Calculated properties

orthorhombic Sn5 Sr1 (010) surface in Immm, film 10.4 angstroms in thickness
functional: DFT-PBEsol
remark: doubtful: the k-mesh, or the interpolation on it, may be too coarse
work function φ: 3.92 eV